{"compound": "ScKSe2", "space_group": "R3m", "system": "(11-20) surface plane, film thickness 9.8 Å", "method": "HSE06", "calculated minimum direct band gap [eV]": 2.438}